DFT results

Within r²SCAN, Fe3PdNi12 [P4/mmm] is found to have a bulk modulus B of 208 GPa.
Within GGA-PBEsol, Cu2YMnSe4 [I-42m] is found to have a magnetization M of 0.50 μB per atom.
Within GGA-PBEsol, Cd2Sn2STe3 [P4/mmm] is found to have a c33 of 103.4 GPa, a c44 of 14.47 GPa, a Voigt-Reuss-Hill Poisson ratio ν_VRH of 0.317, a longitudinal wave velocity of the polycrystalline aggregate of 3.564 km s⁻¹, an isotropic aggregate VS of 1.844 km s⁻¹ and a θD from elastic constants of 204.8 K.
VRu3 [Pm-3m] was studied in HISS, where its V/N equals 13.0 Å³ per atom.